Calculated properties

Within DFT-r2SCAN, KAl9O14 (P21/c) is found to have an energy offset between the first and second valence bands of 0.00 eV.
ordered CdGe$_{0.5}$Si$_{0.5}$As$_2$ (#82) was studied in r²SCAN+rVV10, where its energy offset between the first and second valence bands equals 0.15 eV.
tetragonal F6 Ga1 Li1 Zn1 (P4_2nm, no. 102) was studied in DFT-r2SCAN, where its energy offset between the first and second valence bands equals 0.00 eV.
C$_8$H$_8$Cl$_2$N$_4$ (#2) was studied in r²SCAN+rVV10, where its energy offset between the first and second valence bands equals 0.24 eV.
Within r²SCAN+rVV10, CsRb2SrCl5 (Immm) is found to have an energy offset between the first and second valence bands of 0.00 eV.
Within r²SCAN+rVV10, Li$_2$PbGeCl$_6$ (#146) is found to have an energy offset between the first and second valence bands of 0.41 eV.
Bi$_{24}$O$_{33}$(AsO$_4$)$_2$ (#16) was studied in DFT-r2SCAN, where its energy offset between the first and second valence bands equals 0.33 eV.
Within DFT-r2SCAN, Li$_2$PdO$_2$ (#71) is found to have an energy offset between the first and second valence bands of 0.18 eV.
Within r²SCAN+rVV10, Cs3NbTe2S2 (Fmm2) is found to have an energy offset between the first and second valence bands of 0.09 eV.
C$_{30}$H$_{18}$O$_6$ (#2) was studied in r²SCAN+rVV10, where its energy offset between the first and second valence bands equals 0.61 eV.
WOBr$_4$ (#87) was studied in r²SCAN+rVV10, where its energy offset between the first and second valence bands equals 0.00 eV.
Tm$_2$O$_2$Se (#164) was studied in DFT-r2SCAN, where its energy offset between the first and second valence bands equals 0.00 eV.